{"compound": "CuRh4Ti5", "space_group": "P4/mmm", "method": "PBEsol", "volume [Å³ per atom]": 14.4}
{"compound": "ordered In0.5Ga0.25Al0.25Sb0.75As0.25", "space_group": "P1", "method": "HSE06", "volume [Å³ per atom]": 30.2}